Calculated properties

Task: estimate the DFT-HSE06 result for V_P near the interface of an Al2O3 layer on the In-terminated InP(001) surface (depth 8.0 Å into InP from interface 1 (top cation-terminated InP(001)/Al2O3 interface), bonded to 4 In) (remark: one site in one model; shallow levels aren't counted).
Answer: most stable defect charge state with the Fermi energy at the valence-band maximum of InP 1 e and stable charge state at the CBM of InP -1 e